α-cristobalite SiO2(101) slab with 4.9 single Si–OH groups per square nanometer of surface, reaction O-Ta(NMe2)4* + H2O + H2O → O-Ta(NMe2)3(OH)* + HNMe2 + H2O (co-reactant's ligand exchange; following O-H* + Ta(NMe2)5 → O-Ta(NMe2)4* + HNMe2; the grafted Ta is bonded to one O of the surface), 1.63 nm² surface cell by r²SCAN+rVV10 -> highest occupied level of the slab (after the step, with any gaseous product gone, relative to vacuum) -5.12 eV, lowest unoccupied level of the slab (after the step, with any gaseous product gone, relative to vacuum) -1.50 eV, change in the cell's outward dipole (after the step, with any gaseous product gone, from the surface before the step) -0.12 e Å
hydroxylated α-Al2O3(0001) with 15.3 bridging OH per nm², reaction OH* + H2O2 → OOH* + H2O (surface group's replacement), 1.37 nm² surface cell by r²SCAN+rVV10 -> highest occupied level of the slab (before the step, relative to vacuum) -5.57 eV, lowest unoccupied level of the slab (before the step, relative to vacuum) -0.59 eV, change in the cell's outward dipole (at the transition state, from the surface before the step) -0.14 e Å
β-Si3N4(0001) slab with 6.0 NH2 and 6.0 NH surface sites per nm², reaction N-Zr(NH2)2(NMe2)* + NH3 → N-Zr(NH2)3* + HNMe2 (co-reactant's ligand exchange; following N-H* + Zr(NMe2)4 → N-Zr(NMe2)3* + HNMe2 and then N-Zr(NMe2)3* + NH3 → N-Zr(NH2)(NMe2)2* + HNMe2 and then N-Zr(NH2)(NMe2)2* + NH3 → N-Zr(NH2)2(NMe2)* + HNMe2; the grafted Zr is bonded to one N, one NH and one NH2 of the surface), 1.50 nm² surface cell by r²SCAN+rVV10 -> highest occupied level of the slab (after the step, with any gaseous product gone, relative to vacuum) -4.76 eV, lowest unoccupied level of the slab (after the step, with any gaseous product gone, relative to vacuum) -0.89 eV, change in the cell's outward dipole (after the step, with any gaseous product gone, from the surface before the step) 0.02 e Å
hydroxylated monoclinic HfO2(001), with 7.6 bridging OH per nm², reaction O-H* + AlEt3 → O-AlEt2* + C2H6 (first ligand exchange), 1.06 nm² surface cell by r²SCAN+rVV10 -> highest occupied level of the slab (before the step, relative to vacuum) -7.11 eV, lowest unoccupied level of the slab (before the step, relative to vacuum) -2.31 eV, change in the cell's outward dipole (at the transition state, from the surface before the step) 0.12 e Å
Ge(111):H (1 H per top Ge), etch step (*Ge)SiBr3 + HBr(g) → *GeH + SiBr4(g) (HBr breaking the last Si-Ge back bond), 1.25 nm² supercell by r²SCAN+rVV10 (remark: its k-points omit Γ, so the gap may be too wide) -> highest occupied level of the slab (before the step, relative to vacuum) -4.96 eV, lowest unoccupied level of the slab (before the step, relative to vacuum) -3.47 eV, highest occupied level of the slab (after the step, with any gaseous product gone, relative to vacuum) -4.69 eV, lowest unoccupied level of the slab (after the step, with any gaseous product gone, relative to vacuum) -3.20 eV
Si0.5Ge0.5(100)-(2×1), with one H on each dimer atom, etch step (*Si)GeF3 + HF(g) + H2O(g) → *SiH + GeF4(g) + H2O(g) (HF breaking the last Ge-Si back bond, with H2O as the proton's relay; once the site has reacted with 2 HF), at the Ge that starts bonded to F at 1.73, F at 1.75, F at 1.75 and Si at 2.39 Å, whose 2.39 Å bond breaks, 1.22 nm² cell by r²SCAN+rVV10 (remark: its k-points omit Γ, so the gap may be too wide; one random arrangement of the alloy) -> highest occupied level of the slab (before the step, relative to vacuum) -5.65 eV, lowest unoccupied level of the slab (before the step, relative to vacuum) -3.84 eV
hydroxylated monoclinic ZrO2(001), with 7.5 bridging OH per nm², reaction O-H* + Ti(NMe2)4 → O-Ti(NMe2)3* + HNMe2 (first ligand exchange), 1.07 nm² surface cell by r²SCAN+rVV10 -> highest occupied level of the slab (before the step, relative to vacuum) -7.09 eV, lowest unoccupied level of the slab (before the step, relative to vacuum) -2.70 eV, highest occupied level of the slab (after the step, with any gaseous product gone, relative to vacuum) -4.95 eV, lowest unoccupied level of the slab (after the step, with any gaseous product gone, relative to vacuum) -2.26 eV
bare (110) surface of GaSb, etch step *Ga + *SbH2 + HCl(g) → *Ga-Cl + SbH3(g) (HCl turning SbH2 into SbH3; once the site has reacted with 2 HCl), 1.58 nm² supercell by r²SCAN+rVV10 (remark: its k-points omit Γ, so the gap may be too wide) -> highest occupied level of the slab (before the step, relative to vacuum) -5.49 eV, lowest unoccupied level of the slab (before the step, relative to vacuum) -4.17 eV, highest occupied level of the slab (after the step, with any gaseous product gone, relative to vacuum) -5.71 eV, lowest unoccupied level of the slab (after the step, with any gaseous product gone, relative to vacuum) -4.43 eV
otherwise clean GaP(110), reaction CH3* + H* → CH4(g) (recombinative desorption) at two top atoms that face each other across a trough (Ga-CH3 and P-H), 1.25 nm² cell by r²SCAN+rVV10 (remark: its k-points omit Γ, so the gap may be too wide) -> highest occupied level of the slab (before the step, relative to vacuum) -5.58 eV, lowest unoccupied level of the slab (before the step, relative to vacuum) -3.82 eV, highest occupied level of the slab (after the step, with any gaseous product gone, relative to vacuum) -5.79 eV
AlN(10-10) facet whose top Al atoms each carry one OH and whose top N atoms each carry one H, etch step *Al + *OH + HF(g) + H2O(g) → *Al-F + H2O(g) + H2O(g) (HF turning OH into H2O, with H2O as the proton's relay), 0.93 nm² supercell by r²SCAN+rVV10 (remark: the surface is metastable, as it has a lower form) -> highest occupied level of the slab (after the step, with any gaseous product gone, relative to vacuum) -7.17 eV, lowest unoccupied level of the slab (after the step, with any gaseous product gone, relative to vacuum) -2.07 eV, change in the cell's outward dipole (after the step, with any gaseous product gone, from the surface before the step) -0.11 e Å